Computed values

At the DFT-r2SCAN level, interstitial O in amorphous Ga-Zn oxide (Ga:Zn = 2:1) (at a site where it rests at charge 0 as a peroxide ion, with O bonded to Ga at 1.90 Å, Zn at 2.15 Å, Zn at 2.31 Å, and O bonded to Zn at 2.01 Å, Zn at 2.04 Å) (remark: a learned potential made the glass; not checked against measurements, and a related check on crystals missed; one site in one model) shows a transition level above valence band (0/-2) of 0.47 eV.
According to DFT-HSE06, Si at the Ti position in anatase TiO2 (space group No. 141) (remark: the carriers may be the host's own; a charge may not be stable; the host's gap is unsure) has a transition level above valence band (+4/+3) of 0.37 eV and a transition level below conduction band (+4/+3) of 3.32 eV.
In experiments on Si (Fd-3m), the defect level below the conduction band is 0.58 eV (for Ta, donor, probably interstitial). At the DD-r2SCAN level, Ta at an interstitial site in diamond cubic Si (lowest-energy configuration for each charge state) (remark: the spin is unsure) shows a transition level above valence band (+1/0) of 0.57 eV, a pressure coefficient of the transition level's height above the valence band (+1/0) of -15 meV/GPa and a pressure coefficient of the transition level's depth below the conduction band (+1/0) of -2 meV/GPa.
According to DFT-HSE06, Mg at the Al position in α-Al2O3 (lowest-energy configuration for each charge state) (remark: not checked against measurements) has a transition level above valence band (+1/0) of 0.28 eV, a pressure coefficient of the transition level's height above the valence band (+1/0) of -11 meV/GPa and a pressure coefficient of the transition level's depth below the conduction band (+1/0) of 62 meV/GPa.
At the DFT-r2SCAN level, P on N's site next to interstitial F in wurtzite GaN (space group P63mc) (in its lowest form at each charge) (remark: not checked against measurements) shows a transition level above valence band (+1/-1) of 0.89 eV, a pressure coefficient of the transition level's height above the valence band (+1/-1) of 1 meV/GPa and a pressure coefficient of the transition level's depth below the conduction band (+1/-1) of 35 meV/GPa.
According to DD-RSH-CAM, H at the N position in alpha-Si3N4 (substitutional site 2a, coordination number 3 with Si ligands, mean bond length at the site 1.73 Å) (remark: a charge may not be stable) has a transition level above valence band (0/-1) of 4.94 eV, a transition level below conduction band (0/-1) of 2.32 eV, a transition level above valence band (-1/-2) of 4.97 eV and a transition level below conduction band (-1/-2) of 2.28 eV.
According to DFT-r2SCAN, one N atom replacing one O atom in amorphous In-Ga-Zn oxide (In:Ga:Zn atomic ratio 2:3:1) (at an O site with original bond lengths of 1.81 and 1.87 Å (Ga–O) and 2.25 Å (In–O)) (remark: a learned potential made the glass; not checked against measurements, and a related check on crystals missed; one site in one model) has a transition level above valence band (+1/-1) of 0.47 eV.
At the G₀W₀@r2SCAN + r2SCAN relaxation energies level, Sb at the Al position in ordered Ga0.125Al0.875N (space group No. 8) (atomically ordered alloy, substitution at the 4b Wyckoff site, 4 neighbouring N atoms, average site–N distance 1.89 Å) (remark: a charge may not be stable; the host's gap may be too narrow; not converged with the cell's size; not checked against measurements) shows a transition level above valence band (0/-1) of 5.08 eV and a transition level above valence band (-1/-2) of 5.12 eV.
According to HSE06 on r2SCAN geometries, an extra Cu atom in amorphous Zr2Al2O7 (mean over cells' lowest sites) (remark: not checked against measurements; a learned potential made the glass) has a transition level above valence band (+2/+1) of 2.62 eV.
At the r2SCAN with HSE06 band edges level, Cl at an interstitial site in ferroelectric LiTaO3 (remark: a lower state may be missing; the host's gap is unsure; the guest may have taken a host atom's site) shows a transition level above valence band (+1/-1) of 2.64 eV and a transition level below conduction band (+1/-1) of 2.79 eV.
According to DD-PBE0 on r2SCAN geometries, an extra Cu atom in borosilicate glass with four B to 15 Si (mean over cells' lowest sites) (remark: not checked against measurements; the glass is a bond-switching model) has a transition level above valence band (+2/+1) of 3.05 eV, a transition level above valence band (+1/0) of 7.65 eV and a transition level above valence band (0/-1) of 8.05 eV.
At the DD-r2SCAN level, As on O's site in β-Ga2O3 (space group C2/m) (on the O site with 3 Ga neighbours at a mean 1.91 Å, net spin 0 μB at charge +3 and 1 μB at charge +2, in a metastable form at charge +3) (remark: it has rearranged away from the named sites; one charge is never the lowest (negative U)) shows a transition level above valence band (+3/+2) of 3.15 eV and a transition level below conduction band (+3/+2) of 2.39 eV.
According to DFT-r2SCAN, interstitial oxygen in amorphous In2O3 (at a site where it rests at charge 0 as a peroxide ion, with O bonded to In at 2.13 Å, and O bonded to In at 2.11 Å, In at 2.17 Å) (remark: a learned potential made the glass; not checked against measurements, and a related check on crystals missed; one site in one model; includes a lasting rearrangement of the glass) has a transition level above valence band (0/-2) of 0.53 eV.
According to r2SCAN+rVV10 with spin–orbit coupling, CN substituting for S in freestanding monolayer 2H-MoS2 (remark: such values missed their lab check) has a transition level above valence band (+1/0) of 0.60 eV, a transition level below conduction band (+1/0) of 1.13 eV, a transition level relative to the vacuum level (+1/0) of -5.53 eV, a transition level above valence band (0/-1) of 1.55 eV, a transition level below conduction band (0/-1) of 0.18 eV and a transition level relative to the vacuum level (0/-1) of -4.58 eV.
At the DFT-HSE06 level, one N atom replacing one O atom in amorphous In-Ga-Zn oxide (In:Ga:Zn atomic ratio 3:1:1) (in place of an O atom that was bonded to four In atoms at 2.12, 2.24, 2.34 and 2.37 Å) (remark: a learned potential made the glass; not checked against measurements, and a related check on crystals missed; one site in one model; includes a lasting rearrangement of the glass) shows a transition level above valence band (+1/-1) of 1.84 eV.
According to DD-r2SCAN, the B–B complex (B(Si)–B(Si)) in 3C-SiC (space group No. 216) (lowest-energy configuration for each charge state) (remark: not checked against measurements) has a transition level above valence band (0/-1) of 1.07 eV, a pressure coefficient of the transition level's height above the valence band (0/-1) of -2 meV/GPa and a pressure coefficient of the transition level's depth below the conduction band (0/-1) of 0 meV/GPa.
According to r2SCAN+rVV10, Mn on Mo's site in free-standing monolayer 2H-MoTe2 (remark: such values missed their lab check) has a transition level above valence band (+1/0) of 0.25 eV, a transition level below conduction band (+1/0) of 0.93 eV, a transition level relative to the vacuum level (+1/0) of -4.83 eV, a transition level above valence band (0/-1) of 0.84 eV, a transition level below conduction band (0/-1) of 0.33 eV and a transition level relative to the vacuum level (0/-1) of -4.23 eV.
At the G₀W₀@r2SCAN + r2SCAN relaxation energies level, Bi at the Ga position in CuAu-I Ga0.5Al0.5As (chemically ordered alloy) (remark: spin-orbit coupling matters here, and is left out; a charge may not be stable; not converged with the cell's size; not checked against measurements) shows a transition level above valence band (+2/+1) of 0.40 eV.
According to G₀W₀@r2SCAN + r2SCAN relaxation energies, a La substitutional in diamond (C) (remark: not converged with the cell's size; less sure for a partly filled d or f shell; the host's gap may be too narrow; not checked against measurements) has a transition level above valence band (+1/0) of 2.48 eV and a transition level above valence band (0/-1) of 3.22 eV.
According to r2SCAN with HSE06 band edges, Sb on Sr's site in cubic SrTiO3 (space group Pm-3m) (remark: the host's gap is unsure) has a transition level above valence band (+3/+1) of 1.46 eV and a transition level below conduction band (+3/+1) of 1.87 eV.
According to DFT-r2SCAN, Si at the Zr position in baddeleyite (ZrO2) (μ_tot(q = +1) = 1 μB, μ_tot(q = 0) = 0 μB, q = +1 in a metastable atomic configuration) (remark: this method missed its lab check) has a transition level above valence band (+1/0) of 0.05 eV and a transition level below conduction band (+1/0) of 4.10 eV.
At the r2SCAN+rVV10 with HSE06 band edges level, Ni at the Al position in ordered In0.75Al0.25As (space group No. 215) (chemically ordered alloy) (remark: spin-orbit coupling matters here, and is left out; less sure for a partly filled d or f shell; this method missed its lab check) shows a transition level above valence band (0/-1) of 0.56 eV and a transition level below conduction band (0/-1) of 0.48 eV.
According to rev-vdW-DF2, In_Si in free-standing monolayer MoSi2N4 (remark: a carrier spreads over the cell; such values missed their lab check) has a transition level above valence band (0/-1) of 0.40 eV, a transition level below conduction band (0/-1) of 1.37 eV and a transition level relative to the vacuum level (0/-1) of -5.18 eV.
According to HISS, Sr on Hf's site in monoclinic HfO2 (space group P21/c) (net spin 1 μB at charge +1 and 0 μB at charge 0, in a metastable form at charge 0) (remark: this method missed its lab check) has a transition level above valence band (+1/0) of 1.15 eV and a transition level below conduction band (+1/0) of 5.43 eV.